At the r2SCAN level, TiTa14Ru (#65) shows a saturation magnetization of 0.043 T and a spin polarization of the density of states at the Fermi level of 1 %.
According to r²SCAN+rVV10, Y3Te4 (C2/m) has a volume of 32.4 Å3/atom.
According to r2SCAN, LaPd4B (P6/mmm) has a calculated bandgap energy of 0.00 eV.
At the r2SCAN level, ErCo4B (#191) shows an interband ε2 at 3 eV of 14 and an interband ε2 at 5 eV of 6.7.